Computed values

We ran r²SCAN on Cu4CdHgSn2Te8 (Amm2) and found that its volume is 30.3 Å³/atom.

We ran PBEsol on B4AsP3 (P-43m) and found that its compression modulus is 163 GPa.

When a neutral Rh-on-Bi antisite (site 3 of 4) in Y4Rh3Bi8 (P-4m2) (30-atom cell) is calculated with MGGAC, the N(E) within ~0.4 eV of E_F is 0.690 states/eV per atom.

We ran r²SCAN on the (001) surface plane of Nb3WMo2 (Imma) (film thickness 6.8 Å) and found that its vacuum work function is 4.66 eV.

We ran HSE06 on Ti4CuGaN2 (P-6m2) and found that its calculated bandgap energy is 0.00 eV.

When a neutral Ag monovacancy in Au7Ag2 (P-31m) (supercell of 27 atoms) is calculated with r²SCAN (remark: doubtful), the N(E) within ~0.4 eV of E_F is 0.325 states/eV per atom.

We ran BEEF-vdW on a neutral Ge monovacancy in La5Ge2Te (Fmmm) (supercell of 32 atoms) and found that its N(E) within ~0.4 eV of E_F is 1.235 states/eV per atom.

We ran r²SCAN+SOC on Hf-site Ti in Hf2Zn (I4/mmm) (on 1 of 18 sublattice sites) and found that its N(E) within ~0.4 eV of E_F is 0.650 states/eV per atom.